DFT results

Compound, Space group, System, Functional, Remark, Result
cadmium(II) telluride, F-43m, "P substituting for Te at an intrinsic stacking fault (ISF) on (111), in the q = -1 charge state", r²SCAN, -, "phosphorus Bader net charge at the nearest site to the fault plane -0.84 e; d_min(P–X) at the site nearest the fault plane, X = any neighboring atom 2.51 Å; phosphorus Bader net charge away from the fault (bulk-like site) -0.83 e; shortest bond length of P in the bulk-like region away from the fault 2.508 Å"
AlMe2Cl adsorbed on α-cristobalite SiO2(101) with 4.9 Cl per nm², -, "molecular adsorption, coverage 0.61 nm⁻²", r2SCAN+rVV10, "at best metastable, as a reacted form is lower in r2SCAN+rVV10", net Bader charge of the adsorbate 0.01 e; VL shift upon adsorption 0.03 eV
Cl-for-O substitution in a monoclinic HfO2(010) stack with W(110) electrodes on both sides, -, "d = 1.9 Å from the electrode's outermost plane, interface 1, 1 Hf + 2 W coordination, 9.4×10¹³ cm^-2", HSE, one site in one model; includes another atom's leaving its site; not checked against measurements, "defect formation energy for electrons exchanged with the electrode Fermi level, with respect to Cl2 and O2 molecules 2.34 eV"
"monoclinic (P21/c) ZrO2 with Al on 12.5% of the cation sites, Ti on 6.25% of the cation sites and compensating vacancies on 3.12% of the O sites", -, "stress-free, one quasi-random Zr26Al4Ti2O62 cell", r2SCAN+rVV10, -, average Z*_Born(Al) 3.36 e; average Z*_Born(Zr) 5.21 e; average Z*_Born(Ti) 4.73 e; average Z*_Born(O) -2.56 e
elementary step SiH2OC(CH3)(CHC(CH3)(O))* → SiHOC(CH3)(CHC(CH3)(O))* + H* over the Rh(111) slab, -, -, harmonic transition-state theory on RPBE//rev-vdW-DF2, "no saddle, as the path falls straight to the products; a reactant or product has no intact minimum; further bonds break past the saddle", "log₁₀(k_−1/s⁻¹), reverse step, per site with θ = 1 for each reacting adsorbate, T = 300 °C 9.4"
the gas-phase reaction Sn(vinyl)Cl3 → SnHCl3 + C2H2, -, -, r2SCAN-D4//PBE0-D3(BJ), not checked against measurements, Δ‡H at 298 K (one step) 339.4 kJ/mol
diamond (carbon), -, "Mg at an interstitial site (Mg_i), neutral defects, 1 × 10²⁰ cm⁻³, 300 K, RTA", r2SCAN + T-matrix and Boltzmann transport, this method missed its lab check, frequency at which the cumulative κL reaches 50% of its total 3.7 THz; mean free path below which phonons carry 50% of the heat 2700 nm
missing gallium atom with added H near the interface of amorphous Al2O3 on amorphous InGaZnO4, -, "2.2 Å deep in a-InGaZnO4, measured from interface 1", HSE, one site in one model; a metastable level; the passivant doesn't stay bonded at the defect; includes a wider rearrangement of the stack; its depth differs with its charge; this method missed its lab check, "ε(+1/0) − E_VBM, a-InGaZnO4 1.47 eV"
polar tetragonal (P4mm) BaTiO3(001) slab between the (001) faces of two short-circuited platinum electrodes, -, "25 cation planes thick, ending in TiO2, fcc Pt strained to fit the film, abrupt single-domain model", PBEsol on r2SCAN+rVV10 geometries, "not checked against measurements; carriers spilled into the film in r2SCAN+rVV10, so barriers and fields reflect a pinned band edge, not the interface", internal electric field along the film normal (positive along the polarization) -1.0 MV/cm
gas-phase reaction Zr(N(CH3)2)4 + cyclo[CH2SiH2CH2SiH2] → Zr(CH2SiH2CH2SiH2N(CH3)2)(N(CH3)2)3, -, second reactant: a molecular model of a carbosilane ring of two Si; surface modeled: a low-k organosilicate, transition-state theory with Eckart tunneling on ωB97M-V//ωB97X-D3(BJ), "not checked against measurements; another of the model's groups binds in the highest saddle, which may lie too low", log10 of the reaction efficiency k/k_coll at 100 °C in the high-pressure limit -11.4; log10 of the reaction efficiency k/k_coll at 200 °C in the high-pressure limit -10.6; log10 of the reaction efficiency k/k_coll at 300 °C in the high-pressure limit -10.0; log10 of the reaction efficiency k/k_coll at 400 °C in the high-pressure limit -9.5
aqueous [Zn(S2O3)(H2O)5], -, "octahedral, singlet, ligand bound by 1 S; ligand, in any protonation state: thiosulfate", ωB97M-V/SMD//B3LYP-D4 with 12 explicit outer waters, -, total IAO charge of the explicit outer hydration shell 0.17 e
amorphous InGaZnO4 cooled from the melt at 270 K/ps, -, "O atom (bonded to 1 In, 2 Ga and 1 Zn at 1.95 to 2.23 Å), quenched structure 4, no defects", r²SCAN, such values missed their lab check; a learned potential made the glass, oxygen-17 quadrupolar coupling C_Q -1.45 MHz; EFG asymmetry parameter η 0.80
Mo3Al, Pm-3n, vacant Mo site (Va_Mo), r2SCAN + dilute-defect thermodynamics, this method missed its lab check on diffusion in compounds, Arrhenius formation energy at 300 °C at exact stoichiometry 3.27 eV; Arrhenius formation energy at 300 °C in Al-rich material (0.2 at.% excess Al) 2.93 eV; Arrhenius formation energy at 300 °C in Mo-rich material (0.2 at.% excess Mo) 3.61 eV
In-P bond oxidation in an aqueous medium with Br2 as the oxidizing agent (InP represented by an InCl2(H2O)-PH2 cluster), -, multistep oxidation in 1 M etchant with 3 extra explicit solvent waters, ωB97M-V/SMD//B3LYP-D4, "this method missed its lab check; rough, as its top isn't a saddle; the metal has fewer neighbors than in many solids, so may react far more easily than its film; the metal may hold too few waters; ωB97M-V's barriers on metals are below measured ones", gas-phase electronic contribution to the activation free energy at 25 °C -81.2 kJ/mol; continuum solvation contribution to the Gibbs energy of activation at 25 °C 37.4 kJ/mol; zero-point component ΔE_ZPE of the Gibbs activation energy at 25 °C 7.2 kJ/mol; thermal enthalpy contribution to the Gibbs free energy of activation at 25 °C -1.6 kJ/mol; entropy correction (-TΔS) to the Gibbs activation energy at 25 °C 61.7 kJ/mol
an isolated pair of neutral Sr and Mo atoms, -, "lowest electronic state found, spin-unrestricted", scalar-relativistic ωB97M-V, unlike r2SCAN's, N↑ − N↓ at 2.6 Å separation 6
Si(001)-(2×1) with all other surface sites capped by H, -, "reaction AsH2C(CH3)3(g) → AsHC(CH3)3* + H* (dissociative adsorption; AsHC(CH3)3 goes to the Si atom and H to the Ge atom) at the two atoms of one dimer (bare Si and bare Ge), lateral cell area of 2.36 nm²", HSE06-D3(BJ)//r2SCAN+rVV10, not checked against measurements, "energy of adsorption before reaction, with negative values for bound states -1.60 eV; product energy referenced to the separated reactants -2.50 eV"
an isolated pair of neutral Ta and Os atoms, -, "lowest electronic state found, the interaction energy over the bare nuclei's repulsion", scalar-relativistic r2SCAN, not checked against measurements, screening function χ at an internuclear separation of 0.45 Å 0.0413; screening function χ at an internuclear separation of 0.5 Å 0.0322; screening function χ at an internuclear separation of 0.6 Å 0.0195; screening function χ at an internuclear separation of 0.7 Å 0.0123; screening function χ at an internuclear separation of 0.8 Å 0.00791; screening function χ at an internuclear separation of 0.9 Å 0.00514
the reaction CH2CH(CH)O* + O* → CH2CH(C)O* + OH* on Mo(111), -, -, rev-vdW-DF2, -, "carbon-hydrogen distance in the activated complex (bond being broken) 1.48 Å; r(H···O) of the newly forming bond in the transition structure 1.32 Å; ν_imag of the transition state (magnitude, slab frozen) 1569 cm^-1; Q_ads^TS (Bader, net) -2.73 e; zero-point vibrational energy correction to the forward reaction barrier -0.14 eV"
"Al0.75Sc0.25N:Ga (16.7 cat%), layered hexagonal structure with the layers fixed flat", -, "pinned to the wurtzite polymorph's (0001) surface mesh, biaxial in-plane strain of -1%, cation disorder from a single Al28Sc12Ga8N48 SQS", DFT-LDA, not checked against measurements, unit-cell edge length a 3.175 Å; lattice parameter c 4.546 Å
rutile TiO2 with 4 Hf for Ti in 8 formula units, -, "one quasi-random cell, stress-free, space group Cm, the ideal rutile cell's axes a ≤ b", r2SCAN+rVV10, "not checked against measurements; from finite fields, so perhaps 2-3% low", optical dielectric constant along the a axis 5.00; ε∞ (E ∥ b) 5.00; optical dielectric constant along the c axis 5.84
monoclinic gallia, -, "As atom occupying an O lattice site (As_O), 4-fold Ga-coordinated O site, mean distance 2.01 Å, total magnetic moment 1 μB for q = +4 and 0 μB for q = +3", HSE, it has rearranged away from the named sites; one charge is never the lowest (negative U); an unsure charge correction; such energies were too low in their lab check, classical (Franck-Condon) emission energy for radiative electron capture at charge +4 0.90 eV; vertical photoionization energy for electron emission from charge state +3 4.01 eV
zirconium orthosilicate, I41/amd, "diffusion of interstitial B, path: the lowest for long-range travel along one line, charge +3", GGA-PBEsol, not checked against measurements, "lowest principal value of the elastic dipole difference, saddle point minus orientation-averaged ground state (positive = expansive) -5.0 eV; middle eigenvalue of ΔP = P_saddle − ⟨P_ground state⟩, with ⟨ ⟩ the average over orientations (positive for lattice expansion) 4.2 eV; maximum eigenvalue of the elastic dipole difference P_saddle − ⟨Pgs⟩, with ⟨ ⟩ the average over orientations (positive = expansive) 6.8 eV"
bilayer of MoSSe (Se-Mo-S from the bottom) on WSe2 in AbA AbA stacking, -, "anion positions in capital letters, lowest plane first, strained to remove the lattice mismatch", rev-vdW-DF2, not checked against measurements, electrostatic potential difference (vacuum above minus vacuum below) -749.1 mV
Bi 3-atom cluster on dimerized Si(100)-(2×1) carrying a single H on every dimer atom, -, most stable three-dimensional or standing geometry, r2SCAN+rVV10, -, "shortest Bi-Bi internuclear distance in the cluster 2.86 Å; d_min to surface H 2.94 Å; net atomic charge summed over the cluster, Bader method 0.14 e; net spin magnetisation of the cluster by Hirshfeld partitioning 0.8 Bohr magnetons; cluster adhesion energy referenced to the unrelaxed gas-phase cluster in its supported shape (positive means bound) 0.49 eV"
Si in place of Sc at the Σ = 3 (112) symmetric tilt grain boundary (tilt axis [1-10]) in L1_2 Al3Sc, -, "solute swapped for a Sc atom 3.5 Å from the plane of the boundary, one per 1.64 nm² of boundary area", r²SCAN, not checked against measurements, energy change on moving the solute from a substitutional site in bulk Al3Sc to the segregation site -0.43 eV
"acetone adsorbed on fluorinated monoclinic HfO2(-111), with 18.3 F per nm²", -, "molecular adsorption, coverage 0.76 nm⁻²", HSE06-D3//r2SCAN+rVV10, "not checked against measurements; the surface is metastable, as it has a lower form; a bond of the surface opens", "adsorption energy, defined as E(adsorbate/surface) − E(surface) − E(free adsorbate) -1.49 eV"
CHCHCHCHCCH(ads) → CHCHCHCCH(ads) + CH(ads) on Al-terminated theta-CuAl2(001), -, -, rev-vdW-DF2, this method missed its lab check; the surface itself rearranges, "intrinsic activation energy of the surface step, from the adsorbed reactant 1.22 eV"
0.25 ML O(hcp)/Ru(0001) in the (2×2) phase, -, "reaction Ru(EtCp)2 → C14H17Ru* + H* (by C-H scission, on the surface's metal atoms; Ru(EtCp)2 = bis(ethylcyclopentadienyl)ruthenium), surface cell area 1.01 nm², p = 10 Pa", transition-state theory on optB88-vdW//r2SCAN+rVV10, r2SCAN+rVV10 missed its lab check on sticking probabilities; crowded by its periodic images, Arrhenius activation energy for reaction from the adsorbed state (250 °C) 0.32 eV; log10(k/s⁻¹) from the adsorbed state at 250 °C 10.6
MeSH adsorbed on bare RuAl(110), -, "molecular adsorption, coverage 1.00 nm⁻²", r2SCAN+rVV10, "at best metastable, as a reacted form is lower in r2SCAN+rVV10", shortest adsorbate–surface S–Ru distance 2.30 Å; largest Δr(S–H) upon adsorption 0.019 Å; largest Δr(S–C) upon adsorption 0.014 Å; largest Δr(C–H) upon adsorption 0.002 Å
titanium monocarbide, Fm-3m, "bound B–vacancy pair, with the vacancy on the C site,, B coordinated by 6 Ti, vacancy formation energy included, B from B2H6 releasing H2, removed C referenced to elemental C", r²SCAN, not checked against measurements, solution energy without ZPE correction 1.45 eV; dissolution energy including zero-point vibrational energy 1.13 eV
an isolated pair of neutral Ar and Ca atoms, -, "lowest electronic state found, classical scattering by the repulsive part of the potential, by centre-of-mass energy", scalar-relativistic ωB97M-V, not checked against measurements, σm at 100 eV 3.76 Å²; σm at 300 eV 2.06 Å²; σm at 1000 eV 0.934 Å²; σm at 3000 eV 0.405 Å²
the gas-phase reaction SiBrCl3 → SiBrCl2 + Cl, -, -, PBE0-D3(BJ), not checked against measurements, enthalpy of reaction at 298 K 437.6 kJ/mol; entropy change of the reaction at 298 K and 1 bar 151 J/(mol K)